Computed values

Formula, Symmetry, Case, Method, Result, measured
Ge1 O4 Ti1, "Cc, #9", +1% isotropic strain within the (100) plane, HSE12, lowest optical phonon frequency at Γ (imaginary shown as negative) 13.92 cm⁻¹, -
N2 Ru1 Ta1, "Pmm2, #25", -, DFT-PBEsol, lowest optical phonon frequency at Γ (imaginary shown as negative) 35.49 cm⁻¹, -
ordered Ga0.5Al0.5As, "P2/m, #10", -, DFT-r2SCAN, lowest optical phonon frequency at Γ (imaginary shown as negative) 58.45 cm⁻¹; directionally averaged lattice thermal conductivity κL at 300 K 28.13 W/m·K; lattice thermal conductivity (κxx + κyy + κzz)/3 at 300 K with one isotope per element 28.56 W/m·K, "Ga0.5Al0.5As (alloy, F-43m): thermal conductivity = 11 W/(m K) (alloy)"
Ca2 F1 P1, "Pmmn, #59", -, DFT-PBEsol, lowest optical phonon frequency at Γ (imaginary shown as negative) 95.32 cm⁻¹; directionally averaged lattice thermal conductivity κL at 300 K 6.031 W/m·K; lattice thermal conductivity (κxx + κyy + κzz)/3 at 300 K with one isotope per element 6.097 W/m·K, -
Ba1 Ge2 Si1 Zn1, "I4mm, #107", -, DFT-PBEsol, "lowest optical phonon frequency at Γ (imaginary shown as negative) 98.74 cm⁻¹; ρab (phonon-limited, 300 K) 10.37 μΩ cm; c-axis ρe-ph at 300 K 91.47 μΩ cm; λep 0.467; electron mean free path λ (300 K) 9.845 nm", -
Ag2 Mn1 Sn1 Te4, "I-42m, #121", -, MACE-MPA-0 (machine-learned potential), lowest optical phonon frequency at Γ (imaginary shown as negative) 38.90 cm⁻¹, -
Fe3Ge, Pm-3m, -0.8% biaxial strain in the (001) plane, SevenNet-l3i5 (machine-learned potential), lowest optical phonon frequency at Γ (imaginary shown as negative) 117.7 cm⁻¹, -
gamma-InSe, -, -1.2% isotropic strain within the (0001) plane, PET-OMat-S+D3(BJ) (machine-learned potential), lowest optical phonon frequency at Γ (imaginary shown as negative) 27.51 cm⁻¹, -
Ga3 In1 P2 Sb2, "C2, #5", -, MACE-MPA-0 (machine-learned potential), lowest optical phonon frequency at Γ (imaginary shown as negative) 59.73 cm⁻¹, -
Ca2BiSb2, Immm, -2.4% biaxial strain in the (100) plane, DFT-PBEsol, lowest optical phonon frequency at Γ (imaginary shown as negative) 45.02 cm⁻¹, -
φ-AgIn2, I4/mcm, at 0.5 GPa, DFT-PBEsol, lowest optical phonon frequency at Γ (imaginary shown as negative) 52.34 cm⁻¹, -
Mo2 S1 Se7 W2, "Cm, #8", "uniaxially strained by -1.5% along [001], zero transverse strain", rVV10, lowest optical phonon frequency at Γ (imaginary shown as negative) 23.52 cm⁻¹, -
Hg1 Sc2 Se1 Te3, "P1, #1", in the unit cell of HgAl2SeTe3, DFT-HSE06, lowest optical phonon frequency at Γ (imaginary shown as negative) 27.72 cm⁻¹, -
Ag1 Ba1 Sb1 Sn1, "Cmcm, #63", -, MACE-MPA-0 (machine-learned potential), lowest optical phonon frequency at Γ (imaginary shown as negative) 24.31 cm⁻¹, -
huanzalaite (MgWO4), -, +1% isotropic strain within the (001) plane, DFT-HSE06, lowest optical phonon frequency at Γ (imaginary shown as negative) 93.62 cm⁻¹, -
Ag1 Pd3, "Pm-3m, #221", -1.5% isotropic strain within the (001) plane, DFT-PBEsol, lowest optical phonon frequency at Γ (imaginary shown as negative) 143.7 cm⁻¹, -
Ge3 S3 Se2 Sn2, "R3m, #160", external pressure of 2 GPa, DFT-r2SCAN, lowest optical phonon frequency at Γ (imaginary shown as negative) 40.85 cm⁻¹, -
As1 Bi3 S3 Te3, "Pm, #6", -, r²SCAN+D3(BJ), lowest optical phonon frequency at Γ (imaginary shown as negative) -150.8 cm⁻¹, -
Au5 Ta1, "P-62m, #189", -, PET-MAD-S 1.6 (machine-learned potential), lowest optical phonon frequency at Γ (imaginary shown as negative) 57.21 cm⁻¹, -
AuGaTe2, I-42d, on the lattice of AgGaTe2, PET-OMat-S (machine-learned potential), lowest optical phonon frequency at Γ (imaginary shown as negative) 19.00 cm⁻¹, -
L21 MnCu2Sb, -, -, SevenNet-l3i5 (machine-learned potential), lowest optical phonon frequency at Γ (imaginary shown as negative) 78.30 cm⁻¹, -
Ta5V, P4/mmm, -, DFT-HSE06, lowest optical phonon frequency at Γ (imaginary shown as negative) 48.52 cm⁻¹, -
Bi1 Cu4, "I4/m, #87", -, HSE12, lowest optical phonon frequency at Γ (imaginary shown as negative) 78.81 cm⁻¹, -
Br4 K2 Na1 Rb1, "P2/m, #10", +3% isotropic strain within the (001) plane, DFT-PBEsol, lowest optical phonon frequency at Γ (imaginary shown as negative) 35.60 cm⁻¹; ⟨ε∞⟩ 2.654; n∞ (orientational average) 1.629, -
Cd2 Mg1 S5 Zn2, "Imm2, #44", +0.5% isotropic strain within the (001) plane, DFT-r2SCAN, lowest optical phonon frequency at Γ (imaginary shown as negative) 43.93 cm⁻¹, -
As1 Br1 Te1, "P63mc, #186", -, r²SCAN+D3(BJ), "lowest optical phonon frequency at Γ (imaginary shown as negative) 22.72 cm⁻¹; directionally averaged lattice thermal conductivity κL at 300 K 3.015 W/m·K; κL (⊥ c, 300 K) 4.142 W/m·K; lattice contribution to the c-axis thermal conductivity at 300 K 0.761 W/m·K; lattice thermal conductivity (κxx + κyy + κzz)/3 at 300 K with one isotope per element 3.038 W/m·K", -
VSb2, I4/mcm, -2% biaxial strain in the (110) plane, DFT-r2SCAN, lowest optical phonon frequency at Γ (imaginary shown as negative) 115.2 cm⁻¹, -
B2 Ba3 O12 Sn3, "P-62m, #189", in the unit cell of Ba3B2Ti3O12, DFT-r2SCAN, lowest optical phonon frequency at Γ (imaginary shown as negative) 50.03 cm⁻¹; ⟨ε∞⟩ 3.505; n∞ (orientational average) 1.872; double refraction (ne − no) -0.022, -
Co2 Ge2 La1, "I4/mmm, #139", -, DFT-HSE06, lowest optical phonon frequency at Γ (imaginary shown as negative) 135.4 cm⁻¹, -
Sr3Bi2Se6, R-3m, -, r²SCAN+D3(BJ), lowest optical phonon frequency at Γ (imaginary shown as negative) 22.86 cm⁻¹, -
Pt2 S4 Se2 Sn1, "P3m1, #156", +1.5% uniaxial deformation along [1-100], rVV10, lowest optical phonon frequency at Γ (imaginary shown as negative) 26.14 cm⁻¹, -
As1 Li1 Mg1 Pt1, "F-43m, #216", in the unit cell of LiMgPtSb, DFT-HSE06, lowest optical phonon frequency at Γ (imaginary shown as negative) -76.12 cm⁻¹, -